First-principles data

1. ZnScGaSe2STe in P1: PBEsol mean electronic relative permittivity 7.528, long-wavelength refractive index (mean over directions) 2.744